Within DFT-LDA, LiCaTiH6 in F-43m (on the lattice of LiSrTiH6) is found to have a total magnetic moment per atom of 0.11 μB per atom.

Within PW91, TaNbO5 in I4mm is found to have a calculated band-gap energy of 1.19 eV.